Simulation summary

DD-PBE0 on HSE06 geometries run on m-HfO2, (C_O–F_i) defect complex, charge 0, spin 1/2, on the O site with 3 Hf at a mean 2.08 Å, about C1 symmetry, nucleus: O with 3 Hf at 2.02 to 2.11 Å, 2.69 Å from the atom with the most spin (remark: a lower, rearranged state exists) finished: ¹⁷O isotropic hyperfine coupling constant = -8.68 MHz, axial component of the ¹⁷O hyperfine tensor, (A∥ − A_iso)/2 = -2.81 MHz, quadrupolar coupling constant χ of oxygen-17 = 1.32 MHz, ∫(ρ↑ − ρ↓) dV over the atom's Voronoi cell = 0.017 electrons
DD-PBE0 on HSE06 geometries run on alpha-quartz SiO2, (Ga_Si–P_Si) defect complex, charge -1, spin 1/2, about C1 symmetry, nucleus: O with 1 Si at 1.61 Å and 1 P at 1.69 Å, 1.69 Å from the atom with the most spin (remark: this charge is never the stable one) finished: ¹⁷O isotropic hyperfine coupling constant = -157 MHz, axial component of the ¹⁷O hyperfine tensor, (A∥ − A_iso)/2 = -28.4 MHz, quadrupolar coupling constant χ of oxygen-17 = -6.17 MHz, ∫(ρ↑ − ρ↓) dV over the atom's Voronoi cell = 0.175 electrons